Formula, Space group, Theory, V/N [A^3/atom]
VRh8, I4/mmm, r2SCAN, 14